Computed values

In the lab, SnO2 (P42/mnm) shows a thermal conductivity of 0.302 W/(cm K), or 30.2 W/(m K) (ceramic, 310.5 K, 98 wt% SnO2, bulk density 6.56 g/cm3). According to Boltzmann equation in PET-MAD, on a structure that the potential relaxed and DFT didn't, stannic oxide in P4₂/mnm (temperature: 300) has an average lattice thermal conductivity at 300 K from the Boltzmann transport equation with a machine-learned potential of 44.96 W/mK, a lattice thermal conductivity along the most conductive direction at 300 K from the Boltzmann transport equation with a machine-learned potential of 59.71 W/mK, a Boltzmann-transport lattice thermal conductivity κl along the poorest-conducting direction at 300 K from a machine-learned force field of 37.58 W/mK, a highest-to-lowest directional ratio of lattice thermal conductivity κl at 300 K obtained by solving the BTE with a machine learning potential (MLP) of 1.59, an average isotopically pure lattice thermal conductivity at 300 K (BTE, machine-learning potential) of 47.67 W/mK and an avg. phonon linewidth/frequency (300 K, BTE, ML potential) of 0.70 %.
At the Boltzmann equation in PET-MAD, on a structure that the potential relaxed and DFT didn't level, Ti3Sn7O20 in Cmmm (temperature: 300) shows an average lattice thermal conductivity at 300 K from the Boltzmann transport equation with a machine-learned potential of 16.26 W/mK, an average isotopically pure lattice thermal conductivity at 300 K (BTE, machine-learning potential) of 16.64 W/mK, an avg. phonon linewidth/frequency (300 K, BTE, ML potential) of 1.40 %, a relative weight of the Wigner coherence term in κ_lat at 300 K (BTE with an ML interatomic potential) of 5.00 %, a 4-phonon scattering normalised by total scattering for heat-transporting modes at 300 K (phonon Boltzmann equation, MLFF) of 3.0 % and a mean free path above which phonons carry half of the heat at 300 K (Boltzmann transport, machine-learned potential) of 55.8 nm.
At the Boltzmann equation in PET-MAD, on a structure that the potential relaxed and DFT didn't level, IrGaSi in Cmce (temperature: 300) shows an average lattice thermal conductivity at 300 K from the Boltzmann transport equation with a machine-learned potential of 5.08 W/mK, a lattice thermal conductivity along the most conductive direction at 300 K from the Boltzmann transport equation with a machine-learned potential of 5.15 W/mK, a Boltzmann-transport lattice thermal conductivity κl along the poorest-conducting direction at 300 K from a machine-learned force field of 4.98 W/mK, a highest-to-lowest directional ratio of lattice thermal conductivity κl at 300 K obtained by solving the BTE with a machine learning potential (MLP) of 1.03, an average isotopically pure lattice thermal conductivity at 300 K (BTE, machine-learning potential) of 5.12 W/mK and an avg. phonon linewidth/frequency (300 K, BTE, ML potential) of 1.20 %.
At the Boltzmann equation in PET-MAD, on a structure that the potential relaxed and DFT didn't level, CuHgZnGaTe₄ in I4̄ (temperature: 300) shows an average lattice thermal conductivity at 300 K from the Boltzmann transport equation with a machine-learned potential of 2.63 W/mK, a lattice thermal conductivity along the most conductive direction at 300 K from the Boltzmann transport equation with a machine-learned potential of 2.69 W/mK, a Boltzmann-transport lattice thermal conductivity κl along the poorest-conducting direction at 300 K from a machine-learned force field of 2.52 W/mK, a highest-to-lowest directional ratio of lattice thermal conductivity κl at 300 K obtained by solving the BTE with a machine learning potential (MLP) of 1.07, an average isotopically pure lattice thermal conductivity at 300 K (BTE, machine-learning potential) of 2.66 W/mK and an avg. phonon linewidth/frequency (300 K, BTE, ML potential) of 1.84 %.